First-principles data

- Ru(0001), with a quarter layer of O in hcp hollows (2×2), surface Ru atom (bonded to 9 Ru, and to Si of the adsorbate; 1.2 Å below the adsorbate-free surface's top heavy atom) beside reacted Si(nPr)Cl3 (split into C3H7ClSi (on O and Ru) and 2 × Cl (on Ru)), coverage 0.99 per nm²: r2SCAN on r2SCAN+rVV10 geometries (remark: other products may be lower) Q$_{Bader}$ of Ru (ground state) -0.31 e, Bader charge on core-ionised Ru, counting the hole's positive charge -0.61 e
- isolated neutral He–Hf diatomic system, lowest electronic state found, classical scattering, repulsive part of the potential, vs. center-of-mass energy: scalar-relativistic CCSD(T) (remark: not checked against measurements) diffusion cross section at 100 eV 1.72 Å², diffusion cross section at 300 eV 0.885 Å², diffusion cross section at 1000 eV 0.380 Å², diffusion cross section at 3000 eV 0.154 Å²
- amorphous InGaZnO4 of low density (4.75 g/cm³), O atom (bonded to 2 Ga and 1 Zn; 3.26 Å from the defect) at interstitial H (charge +1; as a hydroxyl; nearest metals Zn at 2.5 Å, In at 2.6 Å, Ga at 2.6 Å, Zn at 2.6 Å and Zn at 2.8 Å): r²SCAN (remark: not checked against measurements; a learned potential made the glass; includes a lasting rearrangement of the glass; without the cell's charged background, about 0.2 eV higher per unit of positive charge; with the core hole its sign may differ) initial-state ΔBE(O 1s) vs. the O mean in the defect-free film 0.09 eV, initial-state ΔBE(O 1s) vs. the same atom without the defect -0.12 eV
- non-crystalline In$_{2}$O$_{3}$, O atom (bonded to 4 In; 3.29 Å from the defect) at an O vacancy holding two H (charge 0; as two H on metals; the missing O was bonded to 4 In; nearest metals In at 2.0 Å, In at 2.1 Å, In at 2.9 Å, In at 3.2 Å and In at 3.6 Å): LAK on r2SCAN geometries (remark: such values missed their lab check; a learned potential made the glass; the structure isn't a minimum in HSE06) ¹⁷O NMR quadrupolar coupling parameter C_Q 2.60 MHz